Computed values

We ran r2SCAN+rVV10 on Ag$_{2}$SiSe$_{3}$ [Cmc2$_{1}$] and found that its ρ$_{calc}$ is 5.50 g cm⁻³, its energy relative to the most stable decomposition products is 40 meV atom⁻¹ and its crystal binding energy relative to isolated atoms is 3.50 eV per atom.
We ran r2SCAN+U on manganosite (MnO) and found that its ρ$_{calc}$ is 5.38 g cm⁻³. As measured, it has a density of 5.39 g/cm³ (single crystal, 298 K).
When La$_{3}$InHf$_{5}$Se$_{3}$S$_{10}$ [C2/m] is calculated with r2SCAN, the ρ$_{calc}$ is 6.15 g cm⁻³, the energy relative to the most stable decomposition products is 13 meV atom⁻¹, the crystal binding energy relative to isolated atoms is 5.69 eV per atom and the total DOS at the Fermi energy is 0.28 per eV per atom.
We ran r2SCAN+rVV10 on Cs$_{2}$Ag$_{2}$SnTe$_{2}$S$_{2}$ [C2/c] and found that its ρ$_{calc}$ is 5.24 g cm⁻³, its energy relative to the most stable decomposition products is 42 meV atom⁻¹ and its crystal binding energy relative to isolated atoms is 3.21 eV per atom.
We ran r2SCAN+rVV10 on Na$_{17}$Li$_{3}$H$_{2}$(CH$_{3}$)$_{2}$(CN$_{2}$)$_{8}$ [P1] and found that its ρ$_{calc}$ is 2.01 g cm⁻³, its energy relative to the most stable decomposition products is 48 meV atom⁻¹ and its crystal binding energy relative to isolated atoms is 4.14 eV per atom.
We ran r2SCAN on YSi [Cmcm] and found that its ρ$_{calc}$ is 4.45 g cm⁻³, its energy relative to the most stable decomposition products is 29 meV atom⁻¹, its crystal binding energy relative to isolated atoms is 5.27 eV per atom and its total DOS at the Fermi energy is 0.56 per eV per atom. Experiment gives YSi (Bf, Cmcm) a density of 4.5 g/cm³.
We ran r2SCAN+rVV10 on Pd$_{2}$Se$_{3}$ [Pmmn] and found that its ρ$_{calc}$ is 6.30 g cm⁻³, its energy relative to the most stable decomposition products is 35 meV atom⁻¹ and its crystal binding energy relative to isolated atoms is 3.69 eV per atom.
When Mg2Nb2CSe2Cl2 [P-3m1] is calculated with optB86b-vdW, the ρ$_{calc}$ is 4.83 g cm⁻³, the energy relative to the most stable decomposition products is 99 meV atom⁻¹ and the total DOS at the Fermi energy is 0.13 per eV per atom.